First-principles data

Sc2S3 [Fddd], +2.4% biaxial strain in the (001) plane
functional: DFT (PBEsol)
remark: doubtful
mean electron mass: 0.45 m_e

KBa2O6Br [No. 225]
functional: DFT (LDA)
mean electron mass: 0.57 m_e

KYIn2Cl6 [R3], +3% shear strain between [1-100] and [0001]
functional: DFT (PBEsol)
remark: doubtful
mean electron mass: 1.63 m_e

GaAlN2 [No. 12]
functional: DFT (LDA)
mean electron mass: 0.32 m_e